DFT results

## C3NbTaW(110) surface in I4mm, 4.4 Å thick film
DFT (LDA) results
surface energy: 1.84 J/m^2

## In3P2Sb in I-4m2
DFT-PBEsol results
formation energy from the elements: -0.14 eV atom⁻¹

## ε-Fe(11-20) surface, 3.6 Å thick film
PW91 results
remark: doubtful
electron work function: 4.55 eV
lab value: Fe (β, Im-3m): work function 4.62 eV (relatively uncertain, photoemission)

## SnSi3Ge4 in Pm, neutral Ge vacancy (next to 3 Ge and 1 Si), 32-atom cell, from the pure elements
DFT (LDA) results
remark: doubtful: it includes the strain energy of another functional's geometry
formation energy E_f: 1.34 eV

## AlGa2P3(11-20) surface in P3m1, 3.8 Å thick film
HSE06@PBE results
electron affinity: 3.46 eV

## 1T-S2Ti, with +1.5% equibiaxial strain applied parallel to (0001)
GFN1-xTB (tight binding) results
remark: doubtful: it relaxed to a cell whose proportions differ from the given one's by over 8%
mean density of states in a window of roughly ±0.4 eV centred on EF: 0.535 states/eV per atom

## ordered GaTe0.5Se0.5 in Cm, neutral point defect Va(Te) (site 2 of 3), 36 atoms per supercell, pure elements as reference
SCAN results
remark: doubtful: it includes the strain energy of another functional's geometry
formation energy E_f: 2.45 eV

## Al2CO(11-20) surface in P-6m2, 5.2 Å thick film
HSE06@PBE results
calculated bandgap energy: 2.69 eV

## SSeTa in P2_1/m, 2D sheet, layer count 3
rev-vdW-DF2 results
calculated bandgap energy: 0.00 eV
lab value: bulk SSeTa (phase not stated): band gap 0 eV (a metal, no gap)

## ordered InSb0.25P0.75 in P-43m
DFT-PBE results
remark: doubtful
transverse wave speed cT in a polycrystalline solid: 2.018 km/s
θD from the mean sound velocity: 219.8 K

## NbRh(110) surface in P4/mmm, 8.0 Å thick film
DFT (r2SCAN) results
surface energy: 2.66 J/m^2

## khatyrkite (Al2Cu), (100) surface plane, 6.0 Å thick film
PBEsol+D3(BJ) results
electron work function: 4.55 eV